First-principles data

At the HSE06 level, interstitial O near the interface of SiO2 on Si0.75Ge0.25(001) strained to Si (2.4 Å into the amorphous SiO2 from interface 1, bonded to 2 Si at charge 0, bonded to 2 Si at charge -2) (remark: one site in one model; the defect moves or rebonds away from this site; its depth differs with its charge; this method missed its lab check) shows a thermodynamic charge transition level ε(0/-1) referenced to the Si0.75Ge0.25 valence band maximum of 0.15 eV, a thermodynamic transition level (0/-1), energy below the conduction band edge of Si0.75Ge0.25 of 0.76 eV, an E(0/-1) − E_V, with E_V of amorphous SiO2 of 4.25 eV, an E_CBM(a-SiO2) − ε(0/-1) of 3.22 eV, a thermodynamic charge transition level ε(-1/-2) referenced to the Si0.75Ge0.25 valence band maximum of 0.71 eV and a thermodynamic transition level (-1/-2), energy below the conduction band edge of Si0.75Ge0.25 of 0.20 eV.
According to r²SCAN, Ni on Si's site near the interface of pseudomorphic Si0.75Ge0.25 on Si(001) (site with 4 bonded Si neighbours, 1.9 Å into Si from interface 1) (remark: one site in one model) has a thermodynamic charge transition level ε(0/-1) referenced to the Si0.75Ge0.25 valence band maximum of 0.26 eV.